At the HSE06 level, P on O's site in bixbyite In2O3 [Ia-3] (charge +2, spin 1/2, about C1 symmetry, nucleus: In with 5 O at 2.09 to 2.22 Å and 1 P at 2.64 Å, 2.64 Å from the atom with the most spin) (remark: this charge is never the stable one; the isotropic part lacks core polarization) shows a ¹¹⁵In isotropic hyperfine constant of 46.0 MHz and an axial component of the ¹¹⁵In hyperfine tensor, (A∥ − a_iso)/2 of 14.5 MHz.